- iron nickel oxide (FeNi2O4) (space group Fd-3m), (001) plane strained biaxially by +0.5%: WC (remark: doubtful) mean atomic volume 9.2 Å³ per atom
- Ni4In5Ga3 intermetallic (space group P-43m): MACE-MPA-0 (machine-learned potential) mean atomic volume 18.6 Å³ per atom
- Co3Fe2VO8 (space group R-3m): PBE+U mean atomic volume 10.8 Å³ per atom
- Al2PAs (space group R3m): WC mean atomic volume 22.0 Å³ per atom
- FeNiB2 (space group I-4m2): PET-OMat-S (machine-learned potential) mean atomic volume 8.0 Å³ per atom
- B2NP (space group Cmm2), at 1 GPa: r²SCAN+D3(BJ) mean atomic volume 12.4 Å³ per atom
- SiGe (space group P63/mmc): GFN1-xTB (tight binding) mean atomic volume 18.6 Å³ per atom
- calcium lead zirconium oxide (CaPb2Zr3O9) (space group P4mm), (001) plane strained biaxially by -1%: PET-MAD-S 1.6 (machine-learned potential) mean atomic volume 14.3 Å³ per atom